Mo$_{13}$O$_{33}$ (space group C2)
functional: HSE06
formation energy: -1.86 eV per atom

CaVSi2O6 (space group C2/c)
functional: r²SCAN+U
formation energy: -3.07 eV per atom

CdAlSbTe (space group R3m)
functional: HSE06
formation energy: -0.42 eV per atom

Pb3CdNb2O9 (space group Cm)
functional: r2SCAN
formation energy: -2.08 eV per atom